Computed values

NaAlSe₂ (I4̄2d) by r2SCAN+rVV10 -> density 3.37 g/cc, cohesion energy 3.78 eV per atom
HoCoSi₂ (Cmcm) by DFT-r2SCAN -> density 7.33 g/cc, E_compound − E_competing phases -2 meV atom⁻¹, density of states at the Fermi level 0.44 per eV per atom
double perovskite Ba₂LuSbO₆ by DFT-r2SCAN -> density 7.57 g/cc, E_compound − E_competing phases -120 meV atom⁻¹, cohesion energy 5.75 eV per atom
NdMg₄Ga₂ (Cmmm) by DFT-r2SCAN -> density 4.06 g/cc, E_compound − E_competing phases 10 meV atom⁻¹, density of states at the Fermi level 0.40 per eV per atom
ZrTi₄N₂ (R3̄m) by DFT-r2SCAN -> density 5.29 g/cc, E_compound − E_competing phases 102 meV atom⁻¹, cohesion energy 6.01 eV per atom, density of states at the Fermi level 0.93 per eV per atom
Sr₂ZnAl₃ (Cm) by DFT-PBEsol -> density 3.73 g/cc, E_compound − E_competing phases 10 meV atom⁻¹, density of states at the Fermi level 0.42 per eV per atom
delafossite AgAlO2 (R-3m) by DFT-r2SCAN -> density 6.29 g/cc, E_compound − E_competing phases -59 meV atom⁻¹, cohesion energy 5.22 eV per atom
K₄Fe₂O₅ (P2₁/c) by DFT-r2SCAN -> density 3.17 g/cc, E_compound − E_competing phases -10 meV atom⁻¹, cohesion energy 4.15 eV per atom
ScAg₅ (P6̄2m) by DFT-r2SCAN -> density 9.06 g/cc, E_compound − E_competing phases 56 meV atom⁻¹, cohesion energy 3.16 eV per atom, density of states at the Fermi level 0.56 per eV per atom
BaTi5O11 (P21/c) by DFT-r2SCAN -> density 4.55 g/cc, E_compound − E_competing phases 1 meV atom⁻¹, cohesion energy 6.71 eV per atom [lab value: density 4.58 g/cm³ (monoclinic, calculated from crystal data)]
Ru2Si (Pnma) by DFT-r2SCAN -> density 9.81 g/cc, E_compound − E_competing phases 39 meV atom⁻¹, cohesion energy 6.15 eV per atom, density of states at the Fermi level 0.73 per eV per atom [lab value: density 9.75 g/cm³ (orthorhombic)]
ScInS₃ (I4₁/amd) by r2SCAN+rVV10 -> density 3.68 g/cc, E_compound − E_competing phases 34 meV atom⁻¹, cohesion energy 4.68 eV per atom
CaCu₂V₂O₈ (P1̄) by r2SCAN+U -> density 3.94 g/cc, E_compound − E_competing phases 46 meV atom⁻¹
RbTe (P6₃/mmc) by r2SCAN+rVV10 -> density 3.91 g/cc, E_compound − E_competing phases 58 meV atom⁻¹, cohesion energy 2.63 eV per atom, density of states at the Fermi level 0.84 per eV per atom
Fe15O16 (P1) by r2SCAN+U -> density 5.50 g/cc, E_compound − E_competing phases 59 meV atom⁻¹
AgHg₂GaSe₄ (I4̄2m) by DFT-r2SCAN -> density 6.84 g/cc, E_compound − E_competing phases 5 meV atom⁻¹, cohesion energy 2.49 eV per atom
Ho₂SnI₂ (P3̄m1) by r2SCAN+rVV10 -> density 6.73 g/cc, E_compound − E_competing phases -11 meV atom⁻¹
Y₃GaO₆ (Cmc2₁) by DFT-r2SCAN -> density 5.42 g/cc, E_compound − E_competing phases 1 meV atom⁻¹, cohesion energy 6.67 eV per atom
Ca₅Al₂ (R3̄m) by DFT-r2SCAN -> density 1.88 g/cc, E_compound − E_competing phases 26 meV atom⁻¹, cohesion energy 2.68 eV per atom, density of states at the Fermi level 0.27 per eV per atom
Ti7TaN8 (Fm-3m) by DFT-r2SCAN -> density 6.76 g/cc, E_compound − E_competing phases 30 meV atom⁻¹, cohesion energy 6.78 eV per atom, density of states at the Fermi level 0.39 per eV per atom
Ni3Be2Si (P-3m1) by DFT-PBEsol -> density 6.52 g/cc, E_compound − E_competing phases 2 meV atom⁻¹, density of states at the Fermi level 0.48 per eV per atom
alpha-magnesium silver antimonide by DFT-r2SCAN -> density 6.27 g/cc, E_compound − E_competing phases 23 meV atom⁻¹, cohesion energy 2.64 eV per atom
CdNi₂TeO₆ (R3) by r2SCAN+U -> density 6.66 g/cc, E_compound − E_competing phases 8 meV atom⁻¹
NiAuSn₂ (P3̄m1) by r2SCAN+rVV10 -> density 10.60 g/cc, E_compound − E_competing phases -24 meV atom⁻¹, cohesion energy 4.09 eV per atom, density of states at the Fermi level 0.47 per eV per atom